Calculated properties

compound, system, method, remark, change from the bulk in the spacing between cation layers 1 and 2 (counted from the face with the higher vacuum level) [%], change from the bulk in the spacing between cation layers 2 and 3 (counted from the face with the higher vacuum level) [%], change from the bulk in the spacing between cation layers 3 and 4 (counted from the face with the higher vacuum level) [%], change from the bulk in the spacing between cation layers 4 and 5 (counted from the face with the higher vacuum level) [%], change from the bulk in the spacing between cation layers 5 and 6 (counted from the face with the higher vacuum level) [%]
free-standing (-111) slab of monoclinic (P21/c) Hf0.5Zr0.5O2 with 6 cation layers, "Hf/Zr alternating plane by plane, after adsorption of 2 H2O per side per 44 Å² cell", r2SCAN+rVV10, not checked against measurements; sensitive to the arrangement of H, 0.2, 0.3, 0.3, 0.3, 0.1